First-principles data

formula	symmetry	system	experiment	functional	remark	result
gaseous Te(iPr)2	-	name: diisopropyltellurium	-	ωB97X-D3(BJ)	-	zero-point vibrational energy 5.138 eV
Ag	Fm-3m	(557) face, unreconstructed, vicinal to (111)	Ag (Fm-3m): work function = 4.26 eV (pure bulk)	r2SCAN+rVV10 on rescaled PBEsol geometries	not checked against measurements	vacuum work function 4.38 eV
diffusion of the Al self-interstitial along the Σ3 (111)[1-10] symmetric tilt grain boundary in CsCl-type RhAl	-	-	-	r²SCAN	not checked against measurements	segregation energy relative to the same defect in bulk RhAl (negative = favourable) -6.82 eV
Re	P63/mmc	silicon diffusion by exchange with a vacancy, on Re's site, paired with a vacancy of Re	-	r²SCAN	-	q_Bader(Si) at the transition state 0.01 e; m_Si at the TS 0.0 μ_B; transition-state relaxation volume -5.3 Å^3; shortest Si-Re interatomic distance at the saddle point 2.55 Å
diamond (C)	-	Sb(i) diffusion, path: the lowest for long-range travel, charge 0	-	r²SCAN	a rival form or path lies close; this method missed its lab check	lowest eigenvalue of the saddle-point elastic dipole tensor relative to the orientation-averaged ground state (positive for lattice expansion) -41.0 eV; intermediate principal component of the activation elastic dipole, saddle point minus orientation-averaged ground state (positive if it expands the crystal) -2.2 eV; max. principal value of the migration dipole tensor, transition state minus orientational average of the ground state (> 0 for expansion) 53.5 eV
the reaction (MeCp)* + O* → cyclo[C(CH2)CHCHCHCH]* + OH* on Rh(211)	-	-	-	rev-vdW-DF2	not checked against measurements	reaction energy for separately adsorbed reactants and products -0.42 eV
α-cristobalite SiO2(101) with 4.9 single silanols per nm²	-	surface O atom (bonded to H and Si, and to Hf of the adsorbate; level with the adsorbate-free surface's top heavy atom) beside the adsorbed product of the step O-Hf(OEt)3* + H2O → O-Hf(OH)(OEt)2* + EtOH (earlier: Hf(OEt)4 monomer binds at O-H and loses OEt as EtOH), coverage 0.61 per nm²	-	HSE06 ΔSCF on r2SCAN+rVV10 geometries	its lab check passed, but had no case like this; the product may have lower forms	EB(O 1s) (adsorbate-free surface E_vac = 0, calibrated to one experimental line) 539.47 eV; ΔEB(O 1s) relative to the substrate line 1.52 eV
AlIr5Mg2B2	P4/mbm	r2SCAN structure	-	r2SCAN + Boltzmann transport with a constant mean free path	not checked against measurements	three-axis average of the transverse orbital MR at a field-mean free path product of 100 T nm 4.8 %; three-axis average of the transverse orbital MR at a field-mean free path product of 1000 T nm 100 %; orbital magnetoresistance with field parallel to current (average of three axes, B times mean free path = 100 T nm) 2.7 %; orbital magnetoresistance with field parallel to current (average of three axes, B times mean free path = 1000 T nm) 52 %
hydroxylated bixbyite In2O3(111), with 3.4 bridging OH per nm²	-	reaction OH* + CF3COOH → O2CCF3* + H2O (surface group's replacement), 1.78 nm² cell	-	r2SCAN+rVV10	not checked against measurements; the product isn't quite the equation's	net reaction energy including product desorption, from separated reactants to separated products -1.02 eV; ΔE_rxn from the separated reactants to the adsorbed products, prior to desorption -2.03 eV; desorption energy of the volatile product 1.01 eV
AlN(10-10), with one OH on each top Al and one H on each top N, after replacing 6.5 OH per nm² by F	-	removal of one surface atom as AlF3(g), 0.93 nm² cell	-	rev-vdW-DF2//r2SCAN+rVV10	not checked against measurements; an upper bound; the starting surface has a lower form	E_removal (easiest site found, any ligands from the surface) 7.23 eV
the reaction SiH2I2* → SiHI2* + H* on Ni/Si-terminated NiSi(010) (axes b < a < c)	-	-	-	harmonic transition-state theory on r2SCAN+rVV10//rev-vdW-DF2	the same calculation in rev-vdW-DF2 missed its lab check on barriers	log10(kf/s⁻¹) at 200 °C 12.5; log10(kf/s⁻¹) at 300 °C 12.7; log10(kf/s⁻¹) at 400 °C 12.8; log10 of the reaction probability per incident gas molecule at 300 °C 0.0
GaN	-	sodium-for-gallium substitution, charge -2	-	r²SCAN	such values missed their lab check	nitrogen 1s initial-state chemical shift in binding energy, referenced to the perfect lattice and averaged over the 3 atoms in the lower-valued of 2 distinct sets lying 2.2 Å from the centre of the defect -2.04 eV; initial-state N 1s core-level shift (CLS, binding-energy scale) from pristine bulk for one atom in the shell 2.2 Å from the defect center, higher in value of the shell's 2 site classes -1.95 eV
gas-phase reaction Ga(nPr)3 → GaH(nPr)2 + propene	-	-	-	r2SCAN-D4//PBE0-D3(BJ)	the same calculation in ωB97M-V missed its lab check	ΔH‡ (298 K), one step 116.7 kJ mol⁻¹
amorphous InGaZnO4 of low density (5.53 g/cm³)	-	O atom (neighbours Ga at 1.91 Å (which has 4 O), Zn at 1.98 Å (4 O), Zn at 2.06 Å (4 O), In at 2.27 Å (5 O); 2.33 Å from the defect) at an O vacancy (charge +2; the missing O was bonded to 1 Ga and 2 Zn; nearest metals Zn at 2.2 Å, Ga at 2.3 Å, Zn at 2.5 Å, Zn at 3.1 Å and Ga at 3.7 Å), 1 eV broadening, energy scale calibrated to ZnO's measured peak	-	LAK with a full core hole on r2SCAN geometries	such values missed their lab check; a learned potential made the glass	X-ray absorption onset E_onset at the O K edge (0.25 Mb criterion) 532.53 eV; center of mass of the O K-edge XAS spectrum between 528 and 548 eV 538.19 eV; position of the 1st of 2 absorption peaks at the O K edge 534.4 eV; hν at the 2nd of 2 O K-edge absorption maxima 543.6 eV
exit-channel complex of the protolysis HfF4(g) + HI(g) → HfF3I(g) + HF(g)	-	singlet	-	PW6B95-D3(BJ)//ωB97X-D3(BJ)	not checked against measurements	ΔH_298 with respect to the isolated reactants 0.6 kJ mol⁻¹
amorphous In-Ga-Zn oxide (In:Ga:Zn = 2:1:1)	-	O atom (bonded to 1 Ga and 2 Zn; to 1 Ga and 3 Zn without the defect; 2.71 Å from the defect) at an O vacancy holding one H (charge +1; as H on metal; the missing O was bonded to 1 Ga and 2 Zn; nearest metals Ga at 1.9 Å, Zn at 2.0 Å, Zn at 2.8 Å, Zn at 3.0 Å and Zn at 3.3 Å)	-	HSE06 on r2SCAN geometries	such values missed their lab check; a learned potential made the glass	¹⁷O NMR quadrupolar coupling parameter C_Q 5.71 MHz